DFT results

formula	space group	method	remark	result
Ba$_{2}$MgAgAu$_{4}$Zn$_{4}$	C2/m	PET-OMat-S (machine-learned potential)	-	formation energy -0.5 eV atom⁻¹
SrSbNO$_{2}$	Ima2	DFT (PBEsol)	-	electron band mass 0.73 m₀
intermetallic ZrAg$_{5}$	P4/mmm	hybrid DFT (HSE06)	-	calculated bandgap energy 0.0 eV
titanium zinc germanide Ti$_{3}$Zn$_{2}$Ge	P4/mmm	LAK	doubtful	formation energy -0.2 eV atom⁻¹
Ta2Te3Se	P-3m1	rVV10	-	bulk modulus B$_{0}$ 36 GPa
Bi4SOSe2Cl4	Cm	r²SCAN+D3(BJ)+SOC	-	calculated minimum direct energy gap 1.157 eV
Mg5SSe4	R3m	TASK	-	electron band mass 0.27 m₀
VTaNbIr	F-43m	hybrid DFT (HSE06)	-	calculated bandgap energy 0.0 eV